Computed values

PET-OMat-S (machine-learned potential) predicts that Al2PtCo3 (space group Cm, no. 8) has a polycrystalline shear modulus in the Voigt-Reuss-Hill approximation of 71.66 GPa, a polycrystalline Young's modulus (Hill) of 187.3 GPa, a Poisson's ratio (Hill) of 0.307, a longitudinal sound speed in the polycrystalline material of 5.231 km/s, a polycrystalline transverse sound velocity of 2.763 km/s and a Debye temperature from elastic constants of 395.6 K. PET-OMAD-S (machine-learned potential) gives Ga3AsTe3 (space group R3m, no. 160) (remark: without LO-TO splitting) a highest phonon wavenumber at q = 0 (without LO–TO splitting) of 163 cm⁻¹. rMS-RPBEl gives GaNi6Mn (space group P4/mmm, no. 123) (ε_[001] = -0.8%, uniaxial) a density of states within about 0.2 eV of the Fermi energy of 0.588 states/eV per atom, a degree of spin polarisation around EF of -20.73 % and a largest single-site spin moment (m_max) of 3.406 μB. r²SCAN predicts that PbSi5 (space group Fmm2, no. 42) (under 1 GPa pressure) has a cell volume per atom of 23.8 Å³/atom. GGA-PBEsol predicts that GaNi8Gd2Ge (space group Immm, no. 71) has a ΔHf of -0.51 eV per atom. mTASK predicts that IrZrAs (space group P-43m, no. 215) has a density of states within about 0.4 eV of the Fermi energy of 0.487 states/eV per atom. GGA-PBEsol gives Sn2GaFe5 (space group I4/mmm, no. 139) a ΔHf of 0.10 eV per atom. HSE12s gives Rh3Ti5 (space group Im-3m, no. 229) a lowest optical phonon frequency at Γ (imaginary shown as negative) of 128.9 cm⁻¹.